Computed values

1. a-SiO2 with F (reconstructed), one impact of a neutral 50 eV Ar atom, incident at 30° from the normal, on a line that passes 1.24 Å from O 2.6 Å below the top and 1.90 Å from Si 4.0 Å below the top, slab at 0 K, depths below the host's highest atom, negative above it: r²SCAN molecular dynamics (remark: one trajectory, not a mean; a learned potential made the glass) potential energy gained by the system at time 160 fs 10.96 eV
2. baddeleyite-type hafnium dioxide, Mg at an interstitial site, charge +2, no free-carrier scattering, 1e20 defects/cm³: r²SCAN + T-matrix and Boltzmann transport (remark: this method missed its lab check on dopants that give free carriers; the defect's scattering is probably a little low; the host's anharmonic force constants fit less well than usual) avg. phonon-defect scattering rate (ΔIFC only, f = 1.5 THz) 3.4 ns⁻¹, avg. phonon-defect scattering rate (ΔIFC only, f = 2 THz) 11 ns⁻¹, avg. phonon-defect scattering rate (ΔIFC only, f = 3 THz) 70 ns⁻¹, avg. phonon-defect scattering rate (ΔIFC only, f = 4 THz) 80 ns⁻¹, avg. phonon-defect scattering rate (ΔIFC only, f = 6 THz) 110 ns⁻¹, avg. phonon-defect scattering rate (ΔIFC only, f = 8 THz) 100 ns⁻¹
3. Ru (ruthenium metal) (No. 194), gallium atoms randomly occupying ruthenium lattice sites, 12.0 per 100 lattice sites: DFT-PBEsol typical Ga–Ga NN distance 2.75 Å, typical nearest-neighbor distance from Ga to Ru 2.62 Å, typical Ru–Ru NN distance 2.60 Å
4. otherwise uncovered (2×1) Si(001) with SB steps in the rebonded configuration, reaction SiCl3* → SiCl2* + Cl* (decomposition of an adsorbed fragment; the group's Cl moves to a surface Si atom that is two bonds from its site, and its Si atom bonds to a surface Si atom that is bonded to its site) at two neighbouring rebonded atoms at a step's foot (Si-SiCl3 and Si-Cl), 4.73 nm² cell: r²SCAN+rVV10 (remark: this method missed its lab check on barriers; a bare dimer is flat rather than buckled in some state; its electronic state is in doubt; the steps were kept buckled, though a level form with spins is lower in some methods) activation energy 0.83 eV, backward reaction barrier 1.30 eV
5. monoclinic ZrO2 (P21/c), C on O's site next to Mg on Zr's site, charge +1, spin 1/2, on the O site with 3 Zr at a mean 2.09 Å, about C1 symmetry, nucleus: Mg with 4 O at 1.95 to 2.05 Å and 1 C at 2.10 Å, part of the defect, 2.1 Å from the atom with the most spin: PBEsol on HSE06 geometries (remark: this charge is never the stable one) Voronoi spin population of the atom 0.075 electrons
6. CH3OH on the Al/Ru-terminated (110) surface of RuAl: r²SCAN+rVV10//rev-vdW-DF2 (remark: the same calculation in rev-vdW-DF2 missed its lab check on binding energies; the slab's lower magnetic state isn't used) Gibbs free energy change on adsorption (harmonic) at 200 °C and 10 Pa 0.36 eV, Gibbs free energy change on adsorption (harmonic) at 300 °C and 10 Pa 0.59 eV, Gibbs free energy change on adsorption (harmonic) at 400 °C and 10 Pa 0.82 eV